First-principles data

melt-quenched amorphous InGaZnO4 (quench rate 3 K/ps), O atom (of a hydroxyl; neighbours Ga at 1.97 Å (which has 4 O), In at 2.19 Å (6 O); H at 0.969 Å; 0.97 Å from the defect) at interstitial H (charge -1; as a hydroxyl; nearest metals Ga at 2.4 Å, Ga at 2.5 Å, Zn at 2.5 Å, Ga at 2.8 Å and In at 2.8 Å); LAK on r²SCAN geometries (remark: such values missed their lab check; a learned potential made the glass; the structure isn't a minimum in HSE06; metals trap two of the electrons, and in HSE06 such forms are almost never as stable as charge +1; includes a lasting rearrangement of the glass); ¹⁷O quadrupolar coupling constant C_Q -6.79 MHz; electric-field-gradient (EFG) asymmetry η 0.64